Calculated properties

formula; space group; system; theory; remark; average C–Si bond length (4 bonds of the defect C, 64-site supercell, single k-point) [angstrom]
diamond cubic Si; Fd-3m; C on Si's site next to interstitial Ni, charge 0, Cs symmetry; PBEsol at r2SCAN's lattice; further local modes may be missing; 1.998